First-principles data

Q: What does PET-OMat-S (machine-learned potential) give for Mg2Pd6B [No. 225]?
A: The K_0 is 137 GPa.

Task: estimate the PBEsol result for Ba2CP2Br2 [C2/m].
Answer: K_0 28 GPa